Simulation summary

tetragonal GaIn2BN4 (I-42m) was studied in r2SCAN, where its volume equals 11.6 Å3/atom.
Within r2SCAN, rhombohedral GdCaPTe (R3m) is found to have a softest optical mode frequency at q = 0 (negative if unstable) of 95.03 cm^-1.